{"compound": "SnGeSTe", "space_group": "No. 8", "method": "PET-MAD-S 1.6 (machine-learned potential)", "minimum optical phonon frequency ω_min at the Γ point (imaginary modes negative) [cm⁻¹]": 71.01}
{"compound": "TiTa₂Ru₃", "space_group": "No. 123", "method": "PET-OMat-S (machine-learned potential)", "formation energy per atom [eV/atom]": -0.45}